formula  space group  functional  remark  E_f [eV per atom]  observed
BiKO₆Ti₂  Amm2  SevenNet-l3i5 (machine-learned potential)  -  -2.44  -
CdZnAsBr  R3m  MACE-MPA-0 (machine-learned potential)  -  -0.33  -
Al₅Cu₅Ru₂  R3  PET-OMat-S (machine-learned potential)  -  -0.20  -
Cr5Tl2Sn  F222  DFT (PBE)  -  0.54  -
Co₄GaRe₂Tl  R3̄m  DFT (PBE)  not the ground state  0.36  -
FeCo2  P-3m1  DFT (PBEsol)  -  0.05  -
FeTe (iron monotelluride)  P6₃/mmc  RPBE  not the ground state  0.18  -
hexagonal tungsten disilicide  P6₂22  PET-OMAD-S (machine-learned potential)  -  -0.39  WSi2 (I4/mmm): formation enthalpy -22.2 kcal/mol (298 K, listed as formation energy)
Cr3Si-type trimolybdenum silicide  -  TPSS  doubtful: it includes the strain energy of another functional's geometry  -0.34  formation enthalpy -116.5 kJ/mol (cubic)
NiO₆Y₃  Cmc2₁  PBE+U  -  -3.22  -
Ga2AlNAs2  I-4m2  DFT (PBE)  -  -0.18  -
AgNO3  R-3c  DFT (PBE)  doubtful  -0.28  AgNO3 (Pbca): formation enthalpy -0.2579 eV/atom (298 K)
WMoS3Se  P3m1  rev-vdW-DF2  doubtful: it includes the strain energy of another functional's geometry  -0.89  -
fluorite-type SiO2  Fm-3m  rSCAN  doubtful: it includes the strain energy of another functional's geometry  -1.73  SiO2 (alpha quartz, P3121): formation enthalpy -910.94 kJ/mol
F₃N₃Pb₂Zr₂  Pmmm  r2SCAN meta-GGA  -  -1.71  -
MoS₂Se₂Ta  P6̄m2  rSCAN  doubtful: it includes the strain energy of another functional's geometry  -0.89  -